low cristobalite (silica), gallium substitutional on silicon (GaSi), sublattice concentration 1/8
functional: DFT-LDA
net spin magnetization integrated over the cell: 0.983 μ_B
maximum site-projected spin moment: 0.114 μ_B

ilmenite-type lithium niobate [R-3], germanium substitutional on niobium (GeNb), sublattice concentration 1/8
functional: DFT (PBEsol)
net spin magnetization integrated over the cell: 0.999 μ_B
maximum site-projected spin moment: 0.182 μ_B

cubic titanium orthosilicate [F-43m], gallium substitutional on titanium (GaTi), sublattice concentration 1/4
functional: DFT (PBE)
remark: doubtful
net spin magnetization integrated over the cell: 0.183 μ_B
maximum site-projected spin moment: 0.014 μ_B

InAl2N3 [Cm], neutral In vacancy (site 2 of 2), 36-atom cell
functional: DFT (PBE)
remark: doubtful: the moment doesn't fit the electron count, so bands are partly filled on this k-mesh
net spin magnetization integrated over the cell: 2.078 μ_B
maximum site-projected spin moment: 0.470 μ_B

monoclinic HgMg4S4Se2Zn [Cm], bismuth substitutional on sulfur (BiS) (site 1 of 4), sublattice concentration 1/8
functional: r2SCAN meta-GGA
net spin magnetization integrated over the cell: 1 μ_B
maximum site-projected spin moment: 0.200 μ_B

tetragonal MgO2Zn [P-4m2], neutral magnesium monovacancy (VMg), 64-atom simulation cell
functional: DFT (PBE)
net spin magnetization integrated over the cell: 2 μ_B
maximum site-projected spin moment: 0.276 μ_B

trigonal Ga4STe3 [P3m1], lead substitutional on gallium (PbGa) (site 1 of 4), -2% (0001) epitaxial strain, dopant fraction 1/16
functional: PBE+D3(BJ)
remark: doubtful
net spin magnetization integrated over the cell: 0.251 μ_B
maximum site-projected spin moment: 0.028 μ_B

ScGaO3 [R3c], Hg substituting for Ga, 1 in 8
functional: DFT-LDA
net spin magnetization integrated over the cell: 1 μ_B
maximum site-projected spin moment: 0.120 μ_B

monoclinic silicon diselenide [P2_1/c], chlorine substitutional on selenium (ClSe) (site 1 of 4), dopant: Cl, 6.25%
functional: PBE+D3
net spin magnetization integrated over the cell: 1 μ_B
maximum site-projected spin moment: 0.614 μ_B

Al4As3Sb [P3m1], neutral As vacancy (site 3 of 3), 32-atom cell
functional: DFT (PBEsol)
remark: doubtful
net spin magnetization integrated over the cell: 0.323 μ_B
maximum site-projected spin moment: 0.018 μ_B

ScAlO3 [R3c], Ge substituting for Al, 1 in 8
functional: r2SCAN meta-GGA
net spin magnetization integrated over the cell: 0.999 μ_B
maximum site-projected spin moment: 0.354 μ_B

In3Ga2Al3N8 [P3m1], neutral N vacancy (next to 1 Ga and 3 In), 48-atom cell
functional: DFT (PBE)
remark: doubtful
net spin magnetization integrated over the cell: 0.440 μ_B
maximum site-projected spin moment: 0.048 μ_B

rhombohedral sodium hexafluoroarsenate, silicon substitutional on arsenic (SiAs), sublattice concentration 1/4
functional: WC
net spin magnetization integrated over the cell: 0.999 μ_B
maximum site-projected spin moment: 0.126 μ_B

tetragonal CdLi2P2Zn [P-4m2], tin substitutional on phosphorus (SnP), dopant: Sn, 12.5%
functional: PBE+D3
remark: doubtful
net spin magnetization integrated over the cell: 0.001 μ_B
maximum site-projected spin moment: 0.000 μ_B

Ge [P-3m1], neutral Ge vacancy, under +1.5% of biaxial strain in the (0001) plane, 36-atom cell
functional: HSE06 hybrid DFT
net spin magnetization integrated over the cell: 0.000 μ_B
maximum site-projected spin moment: 0.000 μ_B

trigonal silver aluminum sulfide [P3m1], phosphorus substitutional on sulfur (PS) (6-fold site), dopant: P, 5.56%
functional: DFT (PBEsol)
remark: doubtful: the moment doesn't fit the electron count, so bands are partly filled on this k-mesh
net spin magnetization integrated over the cell: 0.777 μ_B
maximum site-projected spin moment: 0.108 μ_B

tetragonal lithium calcium silicate [I-42m], neutral calcium antisite on the lithium site (CaLi), 32-atom simulation cell
functional: DFT-LDA
net spin magnetization integrated over the cell: 0.926 μ_B
maximum site-projected spin moment: 0.107 μ_B

monoclinic Ge3N8Si3 [Pm], carbon substitutional on nitrogen (CN) (site 3 of 8), sublattice concentration 1/16
functional: DFT (PBEsol)
net spin magnetization integrated over the cell: 1 μ_B
maximum site-projected spin moment: 0.373 μ_B

cubic potassium tantalate, neutral oxygen monovacancy (VO), 35-atom simulation cell
functional: DFT (PBEsol)
remark: doubtful: the moment doesn't fit the electron count, so bands are partly filled on this k-mesh
net spin magnetization integrated over the cell: 1.303 μ_B
maximum site-projected spin moment: 0.134 μ_B

delafossite CuO2Rh, palladium substitutional on rhodium (PdRh), dopant: Pd, 25%
functional: DFT (PBEsol)
remark: doubtful
net spin magnetization integrated over the cell: 0.446 μ_B
maximum site-projected spin moment: 0.227 μ_B

tetragonal AlCo2Ti [P4/mmm], iron substitutional on aluminum (FeAl), dopant: Fe, 25%
functional: DFT-LDA
net spin magnetization integrated over the cell: 5.703 μ_B
maximum site-projected spin moment: 2.697 μ_B

orthorhombic calcium iodide [Pnnm], neutral hydrogen interstitial (H_i), 24-atom simulation cell
functional: DFT-LDA
net spin magnetization integrated over the cell: 1 μ_B
maximum site-projected spin moment: 0.148 μ_B

rhombohedral IrLi2O6Re [R-3], zinc substitutional on lithium (ZnLi), dopant: Zn, 12.5%
functional: DFT (PBEsol)
remark: doubtful
net spin magnetization integrated over the cell: 0.374 μ_B
maximum site-projected spin moment: 0.057 μ_B

cubic HgMnO3 [Pm-3m], neutral mercury antisite on the manganese site (HgMn), 40-atom simulation cell
functional: DFT-LDA
net spin magnetization integrated over the cell: 19.52 μ_B
maximum site-projected spin moment: 2.826 μ_B

rhombohedral Mg4SSe3 [R3m], neutral magnesium monovacancy (VMg) (site 2 of 4), 32-atom simulation cell
functional: DFT-LDA
net spin magnetization integrated over the cell: 1.998 μ_B
maximum site-projected spin moment: 0.335 μ_B

Y2Sc3InN6 [Pm], neutral N vacancy (site 6 of 6), 36-atom cell
functional: DFT-LDA
remark: doubtful
net spin magnetization integrated over the cell: 0.000 μ_B
maximum site-projected spin moment: 0.000 μ_B

cubic germanium nitride [I-43d], carbon substitutional on nitrogen (CN), sublattice concentration 1/16
functional: r²SCAN+rVV10
net spin magnetization integrated over the cell: 1 μ_B
maximum site-projected spin moment: 0.412 μ_B

orthorhombic lithium tantalate [Cmcm], fluorine substitutional on oxygen (FO) (next to 2 Li and 1 Ta), dopant: F, 16.7%
functional: DFT (PBEsol)
remark: doubtful
net spin magnetization integrated over the cell: 0.216 μ_B
maximum site-projected spin moment: 0.080 μ_B

tungsten ditelluride, neutral tungsten antisite on the tellurium site (WTe) in a sheet, 36-atom simulation cell
functional: r2SCAN meta-GGA
net spin magnetization integrated over the cell: 2 μ_B
maximum site-projected spin moment: 1.133 μ_B

orthorhombic boron nitride [Cmc2_1], neutral boron monovacancy (VB), +1% biaxial strain in the (11-20) plane, 32-atom supercell
functional: DFT (PBEsol)
net spin magnetization integrated over the cell: 2.981 μ_B
maximum site-projected spin moment: 0.424 μ_B

orthorhombic MoO6W [Cmm2], nitrogen substitutional on oxygen (NO) (site 3 of 4), dopant: N, 4.17%
functional: DFT (PBE)
net spin magnetization integrated over the cell: 1 μ_B
maximum site-projected spin moment: 0.222 μ_B

orthorhombic indium oxybromide [Pmmn], sulfur substitutional on bromine (SBr), dopant: S, 25%
functional: DFT-LDA
net spin magnetization integrated over the cell: 1 μ_B
maximum site-projected spin moment: 0.547 μ_B